Compound & Space group & Case & Method & Remark & Result & observed \\
\hline
ordered CsI0.75Br0.25 & No. 229 & - & PET-OMAD-S (machine-learned potential) & - & transverse wave speed cT in a polycrystalline solid 1.298 km s⁻¹; elastic Debye temperature θD 121.6 K & - \\
antifluorite sodium selenide & No. 225 & - & DFT-PBEsol & - & Poisson's ratio (Voigt–Reuss–Hill average) 0.248; polycrystalline longitudinal sound velocity 4.122 km s⁻¹; transverse wave speed cT in a polycrystalline solid 2.384 km s⁻¹; elastic Debye temperature θD 266.1 K & - \\
ordered Zr0.5Hf0.5C & No. 123 & - & DFT (LDA) & - & D(E) averaged from about 0.2 eV below to about 0.2 eV above EF 0.140 states/eV per atom & - \\
ordered Ge0.5Si0.5O2 & No. 82 & - & DFT-PBEsol & - & ΔHf -2.28 eV per atom & - \\
Be & P63/mmc & +1.5% biaxial strain in the (10-10) plane, other dimensions held & DFT-PBEsol & - & D(E) averaged from about 0.2 eV below to about 0.2 eV above EF 0.061 states/eV per atom; free-carrier plasma energy averaged over all directions 5.492 eV; ρ × λ (directional average) 20.38 10⁻¹⁶ Ω m²; strain energy 3.667 meV per atom; mean in-plane normal stress in the tension-positive convention 4.892 GPa & - \\
LiKTe & No. 129 & - & HSE06@PBE & - & computed band gap 3.33 eV & - \\
rock-salt titanium nitride & - & -3.6% axial strain in the [110] direction & GFN1-xTB (tight binding) & - & wavenumber of the lowest-lying optical phonon at the Brillouin zone centre (negative if imaginary) 256.4 cm⁻¹ & - \\
zinc-blende boron phosphide & - & - & PBE+D3(BJ) & - & effective mass of electrons 0.32 m₀ & electron mass 0.67 m_e (zincblende, 300 K) \\
Sc2SeN & No. 123 & - & DFT (LDA) & doubtful: it includes the strain energy of another functional's geometry & E_mix (ref. ScSe and ScN, both Fm-3m) 519.3 meV per atom & - \\
zinc-blende CdS & F-43m & -1.2% biaxial strain in the (001) plane & revTPSS & - & orientationally averaged effective hole mass (harmonic average) 0.307 m₀; strain energy 1.098 meV per atom; mean in-plane normal stress in the tension-positive convention -0.518 GPa & unstrained CdS (P63mc): hole mass 0.8 m_e (300 K) \\
Ca2BaAs2 & No. 164 & - & PET-OMat-S (machine-learned potential) & - & volume 33.5 A^3/atom & - \\
InB3P4 & I-42m & - & DFT (LDA) & - & transverse wave speed cT in a polycrystalline solid 4.952 km s⁻¹; elastic Debye temperature θD 675.7 K & - \\